Calculated properties

Calculations on interstitial H near the interface of pseudomorphic Si on Si0.75Ge0.25(001) (1.3 Å into the Si from interface 1, bonded to 2 Si at charge +1, bonded to 1 Si at charge -1) with DFT (r2SCAN) (remark: one site in one model; a metastable level in HSE06; the same calculation in HSE06 missed its lab check) yield a transition level above valence band of Si0.75Ge0.25 (+1/0) of 0.41 eV and a transition level above valence band of Si0.75Ge0.25 (0/-1) of 0.33 eV.

Calculations on a Si dangling bond (backed by two Ge and one Si) with B in place of the Si near the interface of HfO2/SiO2 on Si0.75Ge0.25(001) strained to Si (0.6 Å into the Si0.75Ge0.25 from interface 4, the lower (001) face of Si0.75Ge0.25 against SiO2) with TASK (remark: one site in one model; the same calculation in HSE06 missed its lab check) yield a transition level above valence band of Si0.75Ge0.25 (0/-1) of 0.51 eV.

Calculations on a Ge vacancy near the interface of SiO2 on Si0.75Ge0.25(001) strained to Si (6.3 Å into the Si0.75Ge0.25 from interface 1, at a site bonded to 1 Ge + 3 Si) with DFT (r2SCAN) (remark: one site in one model; a nearby site is lower; a lower state of another sort isn't counted; not converged with the cell's size; the same calculation in HSE06 missed its lab check) yield a transition level above valence band of Si0.75Ge0.25 (-1/-2) of 0.54 eV.